Computed values

HSE12s predicts that a neutral Al vacancy (V_Al) in MgIrRhAl (F4̄3m) (32 atoms/cell) has a near-Fermi-level density of states (DOS, window half-width ≈ 0.4 eV) of 0.293 states/eV per atom.

optB88-vdW predicts that MoNi₂Si₃ (R3m) has a near-Fermi-level density of states (DOS, window half-width ≈ 0.4 eV) of 0.480 states/eV per atom.

r2SCAN gives a neutral Pt vacancy (V_Pt) (site 2 of 5) in Pt₅Cu₄ (P1) (36 atoms/cell) a near-Fermi-level density of states (DOS, window half-width ≈ 0.4 eV) of 0.759 states/eV per atom.

HSE06 predicts that a neutral Zr-on-Ti antisite (site 1 of 4) in ZrTi4NbN6 (P3m1) (48-atom cell) (remark: doubtful: the cells may differ in a second way, such as a distortion that only some of them made, so their differences needn't come from the stated change) has a near-Fermi-level density of states (DOS, window half-width ≈ 0.4 eV) of 0.317 states/eV per atom.

PBEsol predicts that Sn-site Ga (Ga_Sn) (5-fold site) in Ba₂Pd₄Sn₃Bi (C222) (1-in-9 replacement) has a near-Fermi-level density of states (DOS, window half-width ≈ 0.4 eV) of 0.497 states/eV per atom.

HSE06 gives the neutral Fr self-interstitial (Frᵢ) in Fr₂NbF₆ (P3̄m1) (27 atoms/cell) a near-Fermi-level density of states (DOS, window half-width ≈ 0.4 eV) of 0.270 states/eV per atom.

HSE06 predicts that CoAu₂Cu₃Sn₆ (P3m1) has a near-Fermi-level density of states (DOS, window half-width ≈ 0.4 eV) of 0.348 states/eV per atom.

r2SCAN+SOC predicts that Zr2PtSi2 (C2/m) has a near-Fermi-level density of states (DOS, window half-width ≈ 0.4 eV) of 0.508 states/eV per atom.

HISS predicts that neutral vanadium on the Ga site in VMnGa (I4mm) (27 atoms/cell) has a near-Fermi-level density of states (DOS, window half-width ≈ 0.4 eV) of 0.405 states/eV per atom.

rVV10 gives Mo2V2S3Te5 (P3m1) a near-Fermi-level density of states (DOS, window half-width ≈ 0.4 eV) of 0.367 states/eV per atom, a degree of spin polarisation around E_F of -17.07 % and a largest local spin magnetic moment μ_spin of 0.897 Bohr magnetons.

PBEsol gives In-site Ag (Ag_In) in Hf₂Nb₂In (I4/mmm) (1-in-5 replacement) a near-Fermi-level density of states (DOS, window half-width ≈ 0.4 eV) of 0.898 states/eV per atom.

r2SCAN predicts that a neutral Ru vacancy (next to 3 Mo, 5 Ru and 4 W) in W3Mo3Ru7 (R3m) (52-atom cell) has a near-Fermi-level density of states (DOS, window half-width ≈ 0.4 eV) of 0.921 states/eV per atom.

HISS predicts that a neutral Co vacancy (V_Co) in CoAl₃ (Cmcm) (24 atoms/cell) has a near-Fermi-level density of states (DOS, window half-width ≈ 0.4 eV) of 0.221 states/eV per atom.

PBEsol predicts that Zn substituting for Mn (next to 2 Ir and 10 Mn) in Mn5Ir (P-62m) (1 in 30) has a near-Fermi-level density of states (DOS, window half-width ≈ 0.4 eV) of 1.211 states/eV per atom.

AM05 predicts that Zr substituting for Hf in Hf2Fe3Al (P63/mmc) (1 in 12) has a near-Fermi-level density of states (DOS, window half-width ≈ 0.4 eV) of 0.696 states/eV per atom, a degree of spin polarisation around E_F of 1.22 %, a total spin moment per cell of 20.2 Bohr magnetons and a largest local spin magnetic moment μ_spin of 1.407 Bohr magnetons.

HSE06 gives Au-site Ag (Ag_Au) in Li₂AuSn₂ (Fddd) (1-in-6 replacement) a near-Fermi-level density of states (DOS, window half-width ≈ 0.4 eV) of 0.212 states/eV per atom.

r2SCAN+SOC predicts that the neutral Pd self-interstitial (Pdᵢ) in YPd₂Si (P6₃/mmc) (32 atoms/cell) has a near-Fermi-level density of states (DOS, window half-width ≈ 0.4 eV) of 0.483 states/eV per atom.

r2SCAN gives Ru-site Mn (Mn_Ru) (site 4 of 4) in Ru₇Rh (P6̄m2) (14.3% Mn doping) a near-Fermi-level density of states (DOS, window half-width ≈ 0.4 eV) of 0.927 states/eV per atom.

OFR2 predicts that Ti2Ag (I4/mmm) has a near-Fermi-level density of states (DOS, window half-width ≈ 0.4 eV) of 0.786 states/eV per atom.

HSE06 gives neutral Mo on the Ni site (Mo_Ni) in MoNiCu (P6̄m2) (36 atoms/cell) a near-Fermi-level density of states (DOS, window half-width ≈ 0.4 eV) of 0.406 states/eV per atom.

LDA predicts that Mn substituting for Ir in Ca2IrRh3 (R-3m) (1 in 4) has a near-Fermi-level density of states (DOS, window half-width ≈ 0.4 eV) of 1.001 states/eV per atom, a degree of spin polarisation around E_F of 0.40 %, a total spin moment per cell of 4.584 Bohr magnetons and a largest local spin magnetic moment μ_spin of 3.405 Bohr magnetons.

TM predicts that Cr₄Ru (I4/m) has a near-Fermi-level density of states (DOS, window half-width ≈ 0.4 eV) of 1.087 states/eV per atom.

vdW-DF3-opt2 predicts that Al-site Pb (Pb_Al) in Ta₄AlC₃ (P6₃/mmc) (25% Pb doping) has a near-Fermi-level density of states (DOS, window half-width ≈ 0.4 eV) of 0.325 states/eV per atom.

LDA gives VNi2Si3 (P-4m2) a near-Fermi-level density of states (DOS, window half-width ≈ 0.4 eV) of 0.663 states/eV per atom.